{"formula": "AgS₂", "sg": "Pa3̄", "xc": "r²SCAN+rVV10, harmonic", "RMS displacement of Ag along one axis at 298 K (r2SCAN+rVV10) [Å]": 0.1149}